At the DFT (LDA) level, Ga3AlB2N6 (space group Cm) (remark: doubtful) shows a direction-averaged hole mass m_h (harmonic mean) of 0.720 m_0. At the DFT-PBE level, ScGaAl2N4 (space group P-42m) (+2.25% shear strain between [001] and [100]) (remark: doubtful) shows a direction-averaged hole mass m_h (harmonic mean) of 2.178 m_0.